compound & system & method & remark & result \\
\hline
the reaction CH3C(O)N* → CH3CO* + N* on Ni(111) & - & RPBE//rev-vdW-DF2 & not checked against measurements & reaction energy with each species adsorbed separately 0.54 eV \\
model native oxide of Cu: Cu$_2$O(100), bridging OH coverage 5.6 per nm² & reaction O-H* + HfCp(OMe)3 → O-Hf(OMe)3* + CpH (HfCp(OMe)3 = (cyclopentadienyl)trimethoxohafnium), slab cell with a surface area of 1.43 nm² & optB88-vdW//r2SCAN+rVV10 & not checked against measurements & ΔE, separated reactants → adsorbed products -1.37 eV; ΔE$_{rxn}$ (separated reactants → separated products) -0.87 eV; energy of desorption of the volatile product 0.50 eV \\
the reaction CHCHC* → C2H2* + C* on Pt(111) & - & r2SCAN+rVV10//rev-vdW-DF2 & not checked against measurements & reaction energy with each species adsorbed separately -0.22 eV \\
amorphous Y2Si2O7 & reaction Y-O + H2O → Y-OH + H-O of one molecule with one Y-O bond, at one 2.19 Å bond picked as typical, with the attacked Y bonded to 7 O, and the leaving O to 1 Si and 2 Y at angles of 108° and 141° to the bond & r2SCAN on r2SCAN+rVV10 geometries & the same calculation in r2SCAN+rVV10 missed its lab check on reaction energies; a learned potential made the glass; other bonds change too; the search is unsure in glasses with a metal; the attacked bond doesn't fully break & ΔE$_{rxn}$ (vs. free molecule + empty glass, negative = favourable) 0.47 eV \\
reaction Sc(MeCp)3* → Sc(MeCp)2* + (MeCp)* on Al/Sc-terminated Al3Sc(111) & - & optB88-vdW//rev-vdW-DF2 & this method puts whole depositions too far uphill & reaction energy with each species adsorbed separately -0.67 eV \\
reaction Rh(CH3C(O)CHC(CH2)O)(CO)2* → Rh(CO)2* + CH3C(O)CHC(CH2)O* on Si-terminated MnP-type RhSi(011) (axes b < a < c) & - & RPBE//rev-vdW-DF2 & this method puts whole depositions too far uphill & reaction energy with each species adsorbed separately -0.77 eV \\
SiCl$_2$OC(CH$_3$)(CHC(CH$_3$)(O))(a) → acac(a) + SiCl$_2$(a) on CoSi (100) with Co/Si termination & acac: acetylacetonate & RPBE//rev-vdW-DF2 & not checked against measurements & reaction energy with each species adsorbed separately 0.70 eV \\
HCN* dissociation to CN* and H* on NiSi(010) with mixed Ni/Si termination (indexed with b < a < c) & - & RPBE//rev-vdW-DF2 & not checked against measurements & reaction energy with each species adsorbed separately 0.28 eV \\
MoO(OH)I$_2$(ads) → MoO$_2$I$_2$(ads) + H(ads) on the Mo(111) surface & - & RPBE//rev-vdW-DF2 & this method puts whole depositions too far uphill; a bond is so stretched that an adsorbate may be little more than its pieces & reaction energy with each species adsorbed separately -0.67 eV \\
clean Cu(111) & reaction pyridine → C5H4N* + H* (by C-H scission), slab cell with a surface area of 0.88 nm² & rev-vdW-DF2//r2SCAN+rVV10 & not checked against measurements & ΔE, separated reactants → adsorbed products -0.35 eV \\
reaction Mo(C6H6)* → Mo(cyclo[CCHCHCHCHCH])* + H* on Si-terminated tetragonal MoSi2(112) precovered with 9.7 Si per nm² & lateral cell area: 1.24 nm² & optB88-vdW//rev-vdW-DF2 & this method puts whole depositions too far uphill; the surface itself rearranges; the layer rearranges into a lower form than its reference; the layer has a lower arrangement that the search missed & reaction energy with each species adsorbed separately 0.39 eV \\
a-InGaZnO$_4$ & reaction Zn-O + HF → Zn-F + H-O of one molecule with one Zn-O bond, at one 1.99 Å bond picked for a low product, with the attacked Zn bonded to 4 O, and the leaving O to 1 Ga, 1 Zn and 1 In at angles of 100° and 116° to the bond & r2SCAN on r2SCAN+rVV10 geometries & the same calculation in r2SCAN+rVV10 missed its lab check on reaction energies; a learned potential made the glass; other bonds change too; the search is unsure in glasses with a metal; the molecule falls apart with no barrier; includes a lasting rearrangement of the glass & ΔE$_{rxn}$ (vs. free molecule + empty glass, negative = favourable) -1.18 eV \\
amorphous Si$_3$N$_4$ with surface densities of 4.3 NH$_2$ and 4.3 NH per nm² & reaction N-H* + Ru(EtCp)2 → N-Ru(EtCp)* + EtCpH (Ru(EtCp)2 = bis(ethylcyclopentadienyl)ruthenium) at a full inhibitor layer of butanoic acid (bound by nPrCOOH + NH2* → C4H7O2* + NH3; 4.3 per nm²), less one molecule per cell,, slab cell with a surface area of 1.16 nm² & rev-vdW-DF2//r2SCAN+rVV10 & not checked against measurements; its edge-sharing tetrahedra may be unusually reactive; one patch of a glass that a learned potential made; the separated products may be too high; the slab has a lower form & ΔE$_{rxn}$ (separated reactants → separated products) 2.34 eV \\
clean W(110) & reaction Mo(NMe2)4 → Mo(NMe2)3* + NMe2* (Mo(NMe2)4 = tetrakis(dimethylamido)molybdenum), slab cell with a surface area of 1.13 nm² & optB88-vdW//r2SCAN+rVV10 & not checked against measurements; other bonds change too & ΔE, separated reactants → adsorbed products -4.95 eV \\
non-crystalline SiO$_2$ with 4.1 surface OH groups per square nanometer & reaction O-H* + PH2(tBu) → O-PH2* + isobutane (PH2(tBu) = (tert-butyl)phosphine), slab cell with a surface area of 1.45 nm² & ωB97M-V//r2SCAN+rVV10 & not checked against measurements; one patch of a glass that a learned potential made; the slab has a lower form & ΔE$_{rxn}$ (separated reactants → separated products) -0.40 eV \\
amorphous Al2O3 with 7.2 OH per nm² & reaction MoCl5 → MoCl4* + Cl* at a full inhibitor layer of pivalic acid (bound by tBuCOOH + OH* → C5H9O2* + H2O; 3.6 per nm²), less one molecule per cell,, 1.11 nm² cell & HSE06-D3(BJ)//r2SCAN+rVV10 & not checked against measurements; a surface atom is drawn up, over an unknown barrier; in the adsorbed product the ligand only bridges to the surface; one patch of a glass that a learned potential made; other bonds change too; the slab has a lower form & ΔE, separated reactants → adsorbed products -2.37 eV \\
NbF$_5$* → NbF$_4$* + F* on the Si-terminated NbSi$_2$(10-12) surface & - & RPBE//rev-vdW-DF2 & this method puts whole depositions too far uphill & reaction energy with each species adsorbed separately -1.14 eV \\
the reaction CNH* → NH* + C* on Sc/Si-terminated ScSi(010) (axes c < a < b) & - & optB88-vdW//rev-vdW-DF2 & not checked against measurements; the program warned about an electronic state & reaction energy with each species adsorbed separately 0.37 eV \\
reaction of adsorbed Ti(NH$_3$)I$_2$ to give adsorbed Ti(NH$_2$)(HI)I on a slab of TiN(100) terminated by N/Ti & - & RPBE//rev-vdW-DF2 & this method puts whole depositions too far uphill & reaction energy with each species adsorbed separately 1.24 eV \\
N$_2$H$_4$(ads) → NH$_2$NH(ads) + H(ads) on the Rh(111) surface & - & r2SCAN+rVV10//rev-vdW-DF2 & not checked against measurements; the slab's lower magnetic state isn't used & reaction energy with each species adsorbed separately -0.50 eV \\
a-ZrO$_2$ & reaction Zr-O + H2 → Zr-H + H-O of one molecule with one Zr-O bond, attack on Zr bonded to 7 O, cleaving one typical 2.02 Å bond to O that links 3 Zr, at 107° and 145° to that bond & rev-vdW-DF2 on r2SCAN+rVV10 geometries & the same calculation in r2SCAN+rVV10 missed its lab check on reaction energies; a learned potential made the glass; other bonds change too; the search is unsure in glasses with a metal; the attacked bond doesn't fully break & ΔE$_{rxn}$ (vs. free molecule + empty glass, negative = favourable) 1.34 eV \\
elementary step cyclo[CH(O)CHCHCHCHCH]* → cyclo[CCHCH(O)CHCHCH]* + H* on the Ir(111) surface & - & optB88-vdW//rev-vdW-DF2 & not checked against measurements & reaction energy with each species adsorbed separately 0.60 eV \\
amorphous WO$_3$ with 4.1 OH/nm² (model of the native oxide on W) & reaction O-H* + Ru(EtCp)2 → O-Ru(EtCp)* + EtCpH (Ru(EtCp)2 = bis(ethylcyclopentadienyl)ruthenium) at a full inhibitor layer of acetic acid (bound by AcOH + OH* → C2H3O2* + H2O; 3.4 per nm²), slab cell with a surface area of 1.46 nm² & rev-vdW-DF2//r2SCAN+rVV10 & not checked against measurements; one patch of a glass that a learned potential made & ΔE, separated reactants → adsorbed products 0.60 eV; ΔE$_{rxn}$ (separated reactants → separated products) 0.81 eV \\
non-crystalline HfO$_2$ with 6.7 surface OH groups per square nanometer & reaction [C5HF6O2]* + HfCp(NMe2)3 → NMe2* + [C5HF6O2]Hf(C5H5)(NMe2)2* (HfCp(NMe2)3 = (cyclopentadienyl)tris(dimethylamido)hafnium) at a full inhibitor layer of hexafluoroacetylacetone (enol) (bound by Hhfac + OH* → C5HO2F6* + H2O; 2.5 per nm²), less one molecule per cell,, slab cell with a surface area of 1.19 nm² & rev-vdW-DF2//r2SCAN+rVV10 & not checked against measurements; one patch of a glass that a learned potential made; the reference layer relaxed to a lower form & ΔE, separated reactants → adsorbed products 0.03 eV \\
fragmentation of adsorbed Ta(CH$_3$)F$_4$ into TaF$_4$ and CH$_3$ adspecies on Al-terminated Al$_3$Ta(110) & - & RPBE//rev-vdW-DF2 & this method puts whole depositions too far uphill & reaction energy with each species adsorbed separately -0.34 eV \\
a-Ta$_3$N$_5$ & reaction Ta-N + HF → Ta-F + H-N of one molecule with one Ta-N bond, mean value for 3 representative bonds & r2SCAN+rVV10 & this method missed its lab check on reaction energies; a learned potential made the glass; the search is unsure in glasses with a metal; many such bonds gave no path; at some sites the attacked bond doesn't fully break; at some sites the search may have missed a lower form & ΔE$_{rxn}$ (vs. free molecule + empty glass, negative = favourable) -0.17 eV \\
the reaction AlH2* + CuI* → AlH2I* + Cu* on Al-terminated θ-CuAl2(001) & - & rev-vdW-DF2 & this method puts whole depositions too far uphill; the surface itself rearranges & reaction energy with each species adsorbed separately 0.27 eV \\
clean Si(001)-(2×1) with rebonded SB steps & reaction SbH3(g) → SbH2* + H* (dissociative adsorption) at two neighbouring rebonded atoms at a step's foot (bare Si and bare Si), lateral cell area of 4.73 nm² & RPBE//r2SCAN+rVV10 & not checked against measurements; a structure isn't fully relaxed; its electronic state is in doubt; the steps were kept buckled, though a level form with spins is lower in some methods & energy of the product relative to the separated reactants -2.09 eV \\
AlH(CH$_3$)$_2$F* → Al(CH$_3$)$_2$F* + H* on the Al-terminated RuAl(100) surface & - & RPBE//rev-vdW-DF2 & this method puts whole depositions too far uphill & reaction energy with each species adsorbed separately 0.19 eV \\
reaction C6H6* → CHCHCHCHCHCH* on Al-terminated γ-TiAl(110) & - & rev-vdW-DF2 & not checked against measurements & reaction energy with each species adsorbed separately 0.41 eV \\
O$_2$ dissociation (O$_2$* → 2 O*) on Ru(0001) with 2.5 preadsorbed acac ligands per nm² & 1.59 nm² cell, acac: acetylacetonate & optB88-vdW//rev-vdW-DF2 & not checked against measurements; an adsorbed state may be short-lived & reaction energy with each species adsorbed separately -3.52 eV \\
amorphous AlF$_3$ & ligand transfer F* + Hhfac → hfac* + HF, which hands hfac to a top Al atom (originally bonded to 5 F), A = 1.39 nm² per surface cell & RPBE//r2SCAN+rVV10 & not checked against measurements; one site of one small amorphous model; the product has a lower form & ΔE$_{rxn}$ (separated reactants → separated products) 1.34 eV; E$_{des}$(product) 0.23 eV \\